compound  space group  case  theory  result
rhombohedral ZnSiSb₂  R3m  substitutional Ge impurity at the Si site (Ge_{Si}), 1 out of 13  AM05  electronic DOS in a window of about ±0.4 eV centered on the Fermi energy 0.225 states/eV per atom
tetragonal ThSiS  I4/mmm  substitutional P impurity at the S site (P_{S}), 1 out of 10  rev-vdW-DF2  electronic DOS in a window of about ±0.4 eV centered on the Fermi energy 0.224 states/eV per atom
CuPt-ordered In2AsSb  R3m  Sn substituting for Sb, 1 in 7  GGA-PBEsol  electronic DOS in a window of about ±0.4 eV centered on the Fermi energy 0.144 states/eV per atom
Ba2FeTaO6  P4/mmm  H substituting for O (next to 2 Fe), 4.17% H  DFT-LDA  electronic DOS in a window of about ±0.4 eV centered on the Fermi energy 0.279 states/eV per atom; DOS spin polarization near EF -49.32 %
cubic Sc₄Ir₇Si₆  Im-3m  -  rev-vdW-DF2  electronic DOS in a window of about ±0.4 eV centered on the Fermi energy 0.438 states/eV per atom
CsO2  I4/mmm  neutral C interstitial, under -2% of biaxial strain in the (001) plane, 24-atom cell  AM05  electronic DOS in a window of about ±0.4 eV centered on the Fermi energy 0.805 states/eV per atom
TaNb2Si9C12  P31m  -  DFT-LDA  electronic DOS in a window of about ±0.4 eV centered on the Fermi energy 0.309 states/eV per atom
Sn2Si4C5Ge  Pm  -  GGA-PBEsol  electronic DOS in a window of about ±0.4 eV centered on the Fermi energy 0.101 states/eV per atom
monoclinic FeCo₅  Cm  -  WC  electronic DOS in a window of about ±0.4 eV centered on the Fermi energy 1.022 states/eV per atom; DOS spin polarization near EF -47.03 %; largest local spin magnetic moment μ_spin 2.457 μB
rhombohedral MoW₂N₃  R32  neutral W vacancy (V_{W}), 24-atom simulation cell  revTPSS  electronic DOS in a window of about ±0.4 eV centered on the Fermi energy 0.439 states/eV per atom
Fe2Ni3Zn  P4/mmm  Pt substituting for Ni (site 2 of 4), 16.7% Pt  GGA-PBEsol  electronic DOS in a window of about ±0.4 eV centered on the Fermi energy 0.712 states/eV per atom; DOS spin polarization near EF -41.71 %; cell spin magnetic moment 13.16 μB; largest local spin magnetic moment μ_spin 2.658 μB
Ba2Pd7Hg3O14  C2/m  Pt substituting for Pd (site 4 of 4), 1 in 7  WC  electronic DOS in a window of about ±0.4 eV centered on the Fermi energy 0.211 states/eV per atom